| crystal | system | functional | remark | C_Q(⁷¹Ga) [MHz] | electric field gradient asymmetry parameter |
|---|---|---|---|---|---|
| indium gallium oxide (amorphous, 1 In per 2 Ga) | Ga atom (neighbours O at 1.79, 1.83 and 1.88 Å; H at 1.65 Å; nearest metal Ga at 2.96 Å; 1.65 Å from the defect) at an O vacancy holding two H (charge +2; as one H on metal and a hydroxyl; the missing O was bonded to 2 Ga; nearest metals Ga at 1.8 Å, Ga at 2.0 Å, Ga at 2.7 Å, In at 3.3 Å and In at 3.5 Å) | HSE06 on r2SCAN geometries | such values missed their lab check; a learned potential made the glass; the sign means little, as η is near 1 | 24.4 | 0.98 |